{"formula": "NiSnTe", "sg": "Pca21", "xc": "DFT (r2SCAN)", "d_NN(Ni–Te) [angstrom]": 2.57, "d_NN(Ni–Sn) [angstrom]": 2.62}
{"formula": "TlThCl5", "sg": "Immm", "xc": "r²SCAN+rVV10", "d_NN(Th–Cl) [angstrom]": 2.63, "d_NN(Tl–Cl) [angstrom]": 3.11}
{"formula": "intermetallic V₂MoAl", "sg": "#40", "xc": "DFT (r2SCAN)", "d_NN(V–Mo) [angstrom]": 2.39, "shortest V–V bond length [angstrom]": 2.42, "d_NN(V–Al) [angstrom]": 2.69}
{"formula": "Rb2Y2TiSe6", "sg": "C2/m", "xc": "r²SCAN+rVV10", "d_NN(Ti–Se) [angstrom]": 2.61, "d_NN(Y–Se) [angstrom]": 2.84, "d_NN(Rb–Se) [angstrom]": 3.37}
{"formula": "CaLa2Pd", "sg": "Pnma", "xc": "DFT (r2SCAN)", "d_NN(La–Pd) [angstrom]": 2.95, "d_NN(Ca–Pd) [angstrom]": 3.03}
{"formula": "C₆H₆N₄S₄", "sg": "#15", "xc": "r²SCAN+rVV10", "d_NN(C–H) [angstrom]": 1.09, "d_NN(C–N) [angstrom]": 1.30, "d_NN(C–S) [angstrom]": 1.72}
{"formula": "rubidium magnesium sulfide Rb₆MgS₄", "sg": "#186", "xc": "r²SCAN+rVV10", "d_NN(Mg–S) [angstrom]": 2.50, "d_NN(Rb–S) [angstrom]": 3.26}
{"formula": "DyHoMgS4", "sg": "Imma", "xc": "DFT (r2SCAN)", "d_NN(Mg–S) [angstrom]": 2.49, "d_NN(Ho–S) [angstrom]": 2.72, "d_NN(Dy–S) [angstrom]": 2.73}
{"formula": "CsGaUO₂(PO₄)₂", "sg": "#2", "xc": "DFT (r2SCAN)", "d_NN(P–O) [angstrom]": 1.52, "d_NN(U–O) [angstrom]": 1.78, "d_NN(Ga–O) [angstrom]": 1.81, "d_NN(Cs–O) [angstrom]": 3.11}
{"formula": "GdCl₂F", "sg": "#15", "xc": "DFT (r2SCAN)", "d_NN(Gd–F) [angstrom]": 2.20, "d_NN(Gd–Cl) [angstrom]": 2.83}
{"formula": "SrCaGa4", "sg": "Immm", "xc": "DFT (r2SCAN)", "shortest Ga–Ga bond length [angstrom]": 2.46, "d_NN(Ca–Ga) [angstrom]": 3.37, "d_NN(Sr–Ga) [angstrom]": 3.38}
{"formula": "intermetallic ZrTaNi", "sg": "#69", "xc": "DFT (r2SCAN)", "shortest Ni–Ni bond length [angstrom]": 2.50, "d_NN(Ta–Ni) [angstrom]": 2.66, "d_NN(Zr–Ni) [angstrom]": 2.70}
{"formula": "calcium gold arsenide Ca₂AuAs", "sg": "#225", "xc": "DFT (r2SCAN)", "d_NN(Ca–As) [angstrom]": 3.13, "d_NN(Ca–Au) [angstrom]": 3.13}
{"formula": "KNa3Al4Ge4O16", "sg": "P21", "xc": "DFT (r2SCAN)", "d_NN(Al–O) [angstrom]": 1.74, "d_NN(Ge–O) [angstrom]": 1.74, "d_NN(Na–O) [angstrom]": 2.37, "d_NN(K–O) [angstrom]": 2.84}
{"formula": "Ca2AuZn2P3", "sg": "P63/mmc", "xc": "DFT (r2SCAN)", "d_NN(Au–P) [angstrom]": 2.39, "d_NN(Zn–P) [angstrom]": 2.48, "d_NN(Ca–P) [angstrom]": 2.97}
{"formula": "intermetallic LaCu₂Sn₂", "sg": "#11", "xc": "DFT (r2SCAN)", "d_NN(Cu–Sn) [angstrom]": 2.56, "d_NN(La–Cu) [angstrom]": 3.25}
{"formula": "SnV₅(PO₄)₆", "sg": "#1", "xc": "r²SCAN+U", "d_NN(P–O) [angstrom]": 1.49, "d_NN(V–O) [angstrom]": 1.92, "d_NN(Sn–O) [angstrom]": 1.98}
{"formula": "Ti4NiPd", "sg": "P4/mmm", "xc": "DFT (r2SCAN)", "d_NN(Ti–Ni) [angstrom]": 2.61, "d_NN(Ti–Pd) [angstrom]": 2.73}
{"formula": "intermetallic Zr₈Ti", "sg": "#139", "xc": "DFT (r2SCAN)", "shortest Zr–Zr bond length [angstrom]": 3.10, "d_NN(Zr–Ti) [angstrom]": 3.13}
{"formula": "intermetallic La₅Sn₄", "sg": "#62", "xc": "DFT (r2SCAN)", "shortest Sn–Sn bond length [angstrom]": 3.01, "d_NN(La–Sn) [angstrom]": 3.24}
{"formula": "SrTeSe3", "sg": "Pnma", "xc": "r²SCAN+rVV10", "d_NN(Te–Se) [angstrom]": 2.51, "d_NN(Sr–Se) [angstrom]": 3.17}
{"formula": "Tl3LaPr2Te6", "sg": "C2/m", "xc": "r²SCAN+rVV10", "d_NN(Pr–Te) [angstrom]": 3.20, "d_NN(La–Te) [angstrom]": 3.22, "d_NN(Tl–Te) [angstrom]": 3.44}
{"formula": "intermetallic BaSrPdAl", "sg": "#160", "xc": "r²SCAN+rVV10", "d_NN(Pd–Al) [angstrom]": 2.55, "d_NN(Sr–Pd) [angstrom]": 3.32, "d_NN(Ba–Al) [angstrom]": 3.45}
{"formula": "intermetallic NbMnAl", "sg": "#74", "xc": "DFT (r2SCAN)", "shortest Mn–Mn bond length [angstrom]": 2.47, "d_NN(Mn–Al) [angstrom]": 2.53, "d_NN(Nb–Al) [angstrom]": 2.94}